Ba3Bi2TeO9 in P-3, #147 by r²SCAN -> formation energy -2.07 eV atom⁻¹
B3 AgBr by r²SCAN -> formation energy -0.42 eV atom⁻¹ [observed: AgBr (Fm-3m): formation enthalpy -100.4 kJ/mol (298.15 K)]